First-principles data

optPBE-vdW predicts that AlPtV in P63/mmc (spins ferromagnetic) has a density of states within about 0.4 eV of the Fermi level of 1.121 states/eV per atom and a spin polarisation near the Fermi level of 13.84 %.
DFT (r2SCAN) gives Fe3W2P in P63/mmc a density of states within about 0.4 eV of the Fermi level of 0.677 states/eV per atom, a spin polarisation near the Fermi level of -12.62 % and a largest spin moment on one atom of 2.491 μB.
DFT (r2SCAN) gives CrMoW2N4 in P-6m2 a density of states within about 0.4 eV of the Fermi level of 0.531 states/eV per atom.
SCAN+rVV10 gives Sn2Pd7InAu2 in Cm (on the lattice of Au2AgPd7Sn2) a density of states within about 0.4 eV of the Fermi level of 0.414 states/eV per atom.
rVV10 gives TiZr2HfTe8 in P2/m a density of states within about 0.4 eV of the Fermi level of 0.419 states/eV per atom, a shear modulus (Hill average) of 19.58 GPa, a Young's modulus (Hill average) of 48.49 GPa and a Poisson's ratio (Hill average) of 0.239.
hybrid DFT (HSE06) predicts that AlPdLa in Pnma (on the lattice of GdPdAl) has a density of states within about 0.4 eV of the Fermi level of 0.303 states/eV per atom.
OFR2 predicts that In5Ir2 in C2/c has a density of states within about 0.4 eV of the Fermi level of 0.287 states/eV per atom.
r2SCAN+SOC predicts that PtCr3N in P-4m2 has a density of states within about 0.4 eV of the Fermi level of 0.724 states/eV per atom, a largest spin moment on one atom of 2.580 μB and a largest orbital moment on one atom, in size of 0.016 μB.